When Hf2BiLiO6 (P4/mmm) (on the lattice of LiBiTi2O6) is calculated with GGA-PBE, the mean distance to the nearest neighbour is 2.089 Å and the mean distance from the Hf site to its 6 nearest neighbours is 1.957 Å.
We ran PBE+D3(BJ) on AsGaSe2Te (R3m) (on the lattice of SbGaSe2Te) and found that its mean distance to the nearest neighbour is 2.727 Å and its mean distance from the As site to its 6 nearest neighbours is 2.769 Å.
We ran GGA-PBEsol on calcium iron hydride (Fm-3m) (on the lattice of Ca2OsH6) and found that its mean distance to the nearest neighbour is 1.805 Å and its mean distance from the Fe site to its 6 nearest neighbours is 1.596 Å.
We ran GGA-PBEsol on HfZr3O8 (Pmm2) (+2% biaxial strain in the (100) plane, other dimensions held) and found that its mean distance to the nearest neighbour is 2.069 Å, its shortest distance from Zr to its first shell of neighbours is 2.067 Å and its longest distance from Zr to its first shell of neighbours is 2.090 Å.
We ran GGA-PBEsol on a freestanding sheet of Ga3Tl3S2Se4 and found that its mean distance to the nearest neighbour is 2.461 Å, its height between the outermost atoms is 5.256 Å, its lattice constant a is 3.826 Å, its lattice constant b is 20.09 Å and its mean distance from the Tl site to its 4 nearest neighbours is 2.677 Å.
We ran r2SCAN meta-GGA on GaCuRe2 (P4/mmm) (on the lattice of Re2AgGa) and found that its mean distance to the nearest neighbour is 2.642 Å and its mean distance from the Cu site to its 14 nearest neighbours is 2.809 Å.
We ran PBE+D3(BJ) on TaMoS3Se (P-6m2) (on the lattice of MoReS3Se) and found that its mean distance to the nearest neighbour is 2.432 Å and its mean distance from the Ta site to its 6 nearest neighbours is 2.492 Å.
When tin(IV) selenide (I-42d) (on the lattice of SnS2) is calculated with GGA-PBEsol, the mean distance to the nearest neighbour is 2.536 Å and the mean distance from the Se site to its 2 nearest neighbours is 2.536 Å.
We ran GGA-PBEsol on SiGe7 (P-43m) (+2% biaxial strain in the (110) plane, other dimensions held) and found that its mean distance to the nearest neighbour is 2.462 Å, its shortest distance from Si to its first shell of neighbours is 2.444 Å and its longest distance from Si to its first shell of neighbours is 2.460 Å.
When Fe2Co3Ni3 (Pmmm) (+4.5% biaxial strain in the (001) plane, other dimensions held) is calculated with GGA-PBE, the mean distance to the nearest neighbour is 2.553 Å, the shortest distance from Ni to its first shell of neighbours is 2.545 Å and the longest distance from Ni to its first shell of neighbours is 2.609 Å.
When a freestanding sheet of MoTiPdSe6 (-2.4% biaxial strain in its plane) is calculated with GGA-PBE, the mean distance to the nearest neighbour is 2.514 Å, the height between the outermost atoms is 3.977 Å, the shortest distance from Pd to its first shell of neighbours is 2.453 Å and the longest distance from Pd to its first shell of neighbours is 2.482 Å.
We ran GGA-PBE on Co5Pd (P-6m2) (+2.4% biaxial strain in the (11-20) plane, other dimensions held) and found that its mean distance to the nearest neighbour is 2.502 Å, its shortest distance from Pd to its first shell of neighbours is 2.570 Å and its longest distance from Pd to its first shell of neighbours is 2.737 Å.